Relaxed structures from a DFT study of these cases:
- MoF6 adsorbed on a full inhibitor layer of aniline (bound by aniline → C6H6N* + ½ H2; 2.7 per nm²) on bare W(110)
- the reaction MoF6 → MoF5* + F* at a full inhibitor layer of aniline (bound by aniline → C6H6N* + ½ H2; 2.7 per nm²) on bare W(110)
- the reaction [C6H6N]* + MoF6 → F* + [C6H6N]MoF5* at a full inhibitor layer of aniline (bound by aniline → C6H6N* + ½ H2; 2.7 per nm²) on bare W(110)
- MoF6 adsorbed on a full inhibitor layer of aniline (bound by aniline → C6H6N* + ½ H2; 2.7 per nm²), less one molecule per cell, on bare W(110)
- the reaction MoF6 → MoF5* + F* at a full inhibitor layer of aniline (bound by aniline → C6H6N* + ½ H2; 2.7 per nm²), less one molecule per cell, on bare W(110)

They can include metastable forms and reference structures, such as a clean host or a free molecule. Learned potentials proposed many of the starting structures, and made any amorphous part.

A slab (C18F6H18MoN3W84, net moment 1.3 μB), relaxed in r2SCAN+rVV10 with the first 42 atoms held:
130
Lattice="12.9382 0 0 -5.9863 11.47 0 0 0 25" pbc="T T F"
W 3.862 0.273 6
W 11.586 0.819 6
W 6.373 1.365 6
W 1.159 1.912 6
W 8.883 2.458 6
W 3.669 3.004 6
W -1.545 3.55 6
W 6.179 4.096 6
W 0.965 4.643 6
W 8.69 5.189 6
W 3.476 5.735 6
W -1.738 6.281 6
W 5.986 6.827 6
W 0.772 7.374 6
W 8.497 7.92 6
W 3.283 8.466 6
W -1.931 9.012 6
W 5.793 9.558 6
W 0.579 10.104 6
W -4.635 10.651 6
W 3.09 11.197 6
W 0 0 8.235
W 7.724 0.546 8.235
W 2.51 1.092 8.235
W 10.235 1.639 8.235
W 5.021 2.185 8.235
W -0.193 2.731 8.235
W 7.531 3.277 8.235
W 2.317 3.823 8.235
W 10.042 4.37 8.235
W 4.828 4.916 8.235
W -0.386 5.462 8.235
W 7.338 6.008 8.235
W 2.124 6.554 8.235
W -3.09 7.101 8.235
W 4.635 7.647 8.235
W -0.579 8.193 8.235
W 7.145 8.739 8.235
W 1.931 9.285 8.235
W -3.283 9.832 8.235
W 4.441 10.378 8.235
W -0.772 10.924 8.235
W 3.876 0.272 10.437
W 3.283 8.453 10.437
W 0.589 10.103 10.429
W 3.11 11.168 10.423
W 11.591 0.84 10.452
W 6.36 1.362 10.465
W 1.158 1.921 10.52
W 8.891 2.469 10.479
W 3.646 3.01 10.474
W -1.536 3.581 10.472
W 6.205 4.079 10.465
W 0.964 4.644 10.502
W 8.705 5.195 10.483
W 3.463 5.741 10.478
W -1.762 6.279 10.473
W 5.996 6.82 10.459
W 0.747 7.378 10.454
W 8.483 7.912 10.484
W -1.94 9.01 10.483
W 5.804 9.553 10.511
W -4.626 10.655 10.495
W 7.849 0.518 12.606
W 10.277 1.664 12.558
W 4.854 4.861 12.63
W 2.102 6.564 12.62
W -0.6 8.251 12.594
W -3.297 9.846 12.608
W 4.403 10.399 12.584
W 2.629 1.079 12.694
W 5.022 2.158 12.656
W -0.156 2.743 12.675
W 7.504 3.262 12.679
W 10.038 4.383 12.727
W -0.426 5.503 12.717
W 7.319 6.001 12.676
W 4.632 7.626 12.71
W 7.085 8.745 12.688
W 1.929 9.242 12.671
W -0.686 10.932 12.698
W 12.791 0.005 12.81
W -3.129 7.133 12.767
W 2.292 3.896 12.854
N 6.259 2.111 14.358
N 2.663 5.566 14.391
C 6.59 0.708 14.55
N 0.997 3.124 14.461
C 4.035 5.976 14.584
C -5.106 10.381 14.614
C -3.76 11.051 14.575
C 0.998 1.73 14.686
F 9.699 3.883 14.7
F -0.065 5.633 14.711
C 2.424 10.503 14.742
C 8.005 0.439 14.773
C 2.271 1.04 14.809
C 4.986 4.902 14.817
F -3.133 7.461 14.771
C 5.809 7.67 14.843
C 0.043 9.771 14.76
C -0.409 11.155 14.847
C 6.398 5.257 14.877
C 6.823 6.612 14.904
C 4.4 7.35 14.881
C 1.47 9.434 14.86
C -0.246 1.077 14.986
H 7.88 9.353 14.986
C 6.661 11.134 15.046
H 3.437 10.306 15.104
H -2.978 10.495 15.1
H 6.108 2.627 15.224
H 0.51 3.676 15.171
H 2.077 5.575 15.225
H -0.631 9.016 15.181
H 8.597 1.162 15.324
H 11.856 1.684 15.322
H 7.1 4.54 15.294
Mo -2.116 5.618 15.339
H 6.063 8.6 15.337
H 4.618 4.032 15.352
H 7.759 6.818 15.408
H 3.698 8.003 15.383
H 1.723 8.555 15.443
H -1.272 11.416 15.448
H 2.985 1.455 15.515
H 5.824 10.633 15.511
F -1.278 4.161 16.251
F 9.285 5.632 16.437
F -1.271 6.98 16.359

A slab (C18F6H18MoN3W84, net moment 1.3 μB), relaxed in r2SCAN+rVV10 with the first 42 atoms held:
130
Lattice="12.9382 0 0 -5.9863 11.47 0 0 0 25" pbc="T T F"
W 3.862 0.273 6
W 11.586 0.819 6
W 6.373 1.365 6
W 1.159 1.912 6
W 8.883 2.458 6
W 3.669 3.004 6
W -1.545 3.55 6
W 6.179 4.096 6
W 0.965 4.643 6
W 8.69 5.189 6
W 3.476 5.735 6
W -1.738 6.281 6
W 5.986 6.827 6
W 0.772 7.374 6
W 8.497 7.92 6
W 3.283 8.466 6
W -1.931 9.012 6
W 5.793 9.558 6
W 0.579 10.104 6
W -4.635 10.651 6
W 3.09 11.197 6
W 0 0 8.235
W 7.724 0.546 8.235
W 2.51 1.092 8.235
W 10.235 1.639 8.235
W 5.021 2.185 8.235
W -0.193 2.731 8.235
W 7.531 3.277 8.235
W 2.317 3.823 8.235
W 10.042 4.37 8.235
W 4.828 4.916 8.235
W -0.386 5.462 8.235
W 7.338 6.008 8.235
W 2.124 6.554 8.235
W -3.09 7.101 8.235
W 4.635 7.647 8.235
W -0.579 8.193 8.235
W 7.145 8.739 8.235
W 1.931 9.285 8.235
W -3.283 9.832 8.235
W 4.441 10.378 8.235
W -0.772 10.924 8.235
W 3.878 0.267 10.429
W 0.592 10.096 10.437
W 3.111 11.164 10.416
W 11.586 0.839 10.454
W 6.358 1.365 10.458
W 1.143 1.91 10.505
W 8.885 2.455 10.473
W 3.655 3.013 10.462
W -1.535 3.588 10.477
W 6.199 4.085 10.481
W 0.962 4.654 10.5
W 8.684 5.175 10.464
W 3.471 5.745 10.481
W -1.754 6.298 10.458
W 5.995 6.813 10.473
W 0.754 7.361 10.501
W 8.488 7.915 10.479
W 3.276 8.442 10.454
W -1.922 9.029 10.48
W 5.808 9.558 10.503
W -4.626 10.658 10.492
W 7.85 0.531 12.583
W 10.252 1.706 12.599
W 5.032 2.162 12.644
W 9.997 4.384 12.591
W -3.116 7.131 12.601
W -0.629 8.241 12.638
W -3.291 9.832 12.641
W 4.408 10.432 12.579
W 2.645 1.028 12.675
W -0.195 2.748 12.651
W 7.503 3.277 12.724
W 2.332 3.816 12.691
W 4.802 4.882 12.688
W 7.332 6.001 12.722
W 2.129 6.489 12.749
W 4.635 7.666 12.696
W 7.11 8.768 12.677
W 1.916 9.233 12.7
W -0.672 10.937 12.709
W 12.817 0.012 12.812
W -0.449 5.542 12.83
N 1.093 3.166 14.338
N 6.23 2.16 14.375
C 6.594 0.765 14.544
C 1.102 1.782 14.638
C 2.485 10.617 14.633
C -3.664 11.106 14.612
C 8.021 0.537 14.729
F -0.412 5.532 14.719
C 6.001 7.717 14.719
C 0.135 9.808 14.736
C -5 10.443 14.684
C 2.374 1.102 14.794
C 3.946 6.325 14.78
C 1.577 9.506 14.85
C -0.368 11.181 14.844
C 4.748 5.113 14.857
C 6.198 5.255 14.851
C 6.853 6.528 14.867
C 4.564 7.611 14.884
C -0.141 1.14 14.967
N 2.54 6.219 14.954
H 3.519 10.47 14.976
H 0.721 3.765 15.084
H 2.183 7.16 15.139
H 7.99 9.433 15.082
H -2.877 10.568 15.141
C 6.768 11.201 15.076
H 5.955 2.63 15.237
H 6.385 8.622 15.172
H -0.508 9.036 15.173
H 8.605 1.263 15.286
H 11.966 1.749 15.304
H 6.767 4.433 15.269
H 4.322 4.29 15.416
H 4.02 8.397 15.392
H 3.083 1.56 15.477
H 7.758 6.615 15.46
H -1.212 11.411 15.483
H 1.844 8.789 15.622
H 5.933 10.71 15.557
F 2.96 3.876 16.831
F 0.517 4.376 16.765
F 0.98 7.074 16.981
Mo 2.017 5.503 17.061
F 3.59 6.469 17.439
F 1.75 5.369 18.906

A slab (C18F6H18MoN3W84), relaxed in r2SCAN+rVV10 with the first 42 atoms held:
130
Lattice="12.9382 0 0 -5.9863 11.47 0 0 0 25" pbc="T T F"
W 3.862 0.273 6
W 11.586 0.819 6
W 6.373 1.365 6
W 1.159 1.912 6
W 8.883 2.458 6
W 3.669 3.004 6
W -1.545 3.55 6
W 6.179 4.096 6
W 0.965 4.643 6
W 8.69 5.189 6
W 3.476 5.735 6
W -1.738 6.281 6
W 5.986 6.827 6
W 0.772 7.374 6
W 8.497 7.92 6
W 3.283 8.466 6
W -1.931 9.012 6
W 5.793 9.558 6
W 0.579 10.104 6
W -4.635 10.651 6
W 3.09 11.197 6
W 0 0 8.235
W 7.724 0.546 8.235
W 2.51 1.092 8.235
W 10.235 1.639 8.235
W 5.021 2.185 8.235
W -0.193 2.731 8.235
W 7.531 3.277 8.235
W 2.317 3.823 8.235
W 10.042 4.37 8.235
W 4.828 4.916 8.235
W -0.386 5.462 8.235
W 7.338 6.008 8.235
W 2.124 6.554 8.235
W -3.09 7.101 8.235
W 4.635 7.647 8.235
W -0.579 8.193 8.235
W 7.145 8.739 8.235
W 1.931 9.285 8.235
W -3.283 9.832 8.235
W 4.441 10.378 8.235
W -0.772 10.924 8.235
W 3.876 0.272 10.44
W 3.28 8.45 10.434
W 0.586 10.104 10.431
W 3.108 11.162 10.414
W 11.593 0.839 10.452
W 6.361 1.373 10.47
W 1.161 1.92 10.517
W 8.884 2.461 10.478
W 3.651 3.011 10.479
W -1.535 3.584 10.471
W 6.197 4.08 10.456
W 0.967 4.643 10.5
W 8.7 5.187 10.502
W 3.462 5.74 10.476
W -1.76 6.283 10.474
W 5.996 6.818 10.463
W 0.741 7.378 10.459
W 8.489 7.918 10.479
W -1.939 9.014 10.49
W 5.803 9.552 10.506
W -4.627 10.652 10.499
W 10.297 1.65 12.541
W 7.852 0.51 12.598
W 4.858 4.862 12.639
W 2.096 6.563 12.619
W -0.605 8.23 12.61
W -3.295 9.849 12.623
W 4.394 10.401 12.576
W 2.632 1.076 12.696
W 5.04 2.165 12.66
W -0.161 2.742 12.666
W 10.06 4.38 12.696
W -0.439 5.494 12.722
W 7.306 6.036 12.665
W 4.611 7.638 12.696
W 7.082 8.744 12.68
W 1.907 9.24 12.67
W -0.687 10.933 12.696
W 12.797 0.004 12.807
W 7.544 3.229 12.751
W 2.292 3.891 12.837
W -3.14 7.1 12.793
F 8.898 3.59 14.343
N 6.256 2.149 14.375
N 0.995 3.112 14.443
N 2.643 5.562 14.387
C 6.593 0.751 14.56
C 4.005 6.001 14.579
C -5.091 10.373 14.621
C -3.747 11.05 14.59
C 1.002 1.719 14.675
F -0.074 5.565 14.736
F -3.149 7.882 14.741
C 2.426 10.542 14.701
C 8.011 0.481 14.755
C 2.277 1.04 14.815
C 4.982 4.953 14.81
C 6.388 5.354 14.817
C 1.469 9.471 14.85
C 0.044 9.822 14.776
C 6.766 6.736 14.862
C 4.329 7.382 14.878
C 5.717 7.753 14.853
C -0.398 11.201 14.855
C -0.239 1.066 14.983
H 7.895 9.347 14.996
C 6.674 11.125 15.046
H 0.511 3.675 15.141
Mo -2.115 6.007 15.065
H 3.445 10.345 15.052
H -2.968 10.501 15.125
H 6.103 2.664 15.241
H 2.054 5.569 15.218
H -0.629 9.076 15.198
H 8.613 1.205 15.294
H 11.856 1.669 15.304
H 7.111 4.67 15.251
H 3.593 8.024 15.341
H 5.948 8.692 15.338
H 4.651 4.091 15.382
H 7.691 6.963 15.377
H -1.282 11.468 15.422
H 2.985 1.464 15.52
H 1.718 8.611 15.462
H 5.832 10.626 15.503
F -1.836 4.234 15.729
F -1.079 7.317 15.994
F 9.234 5.836 16.051
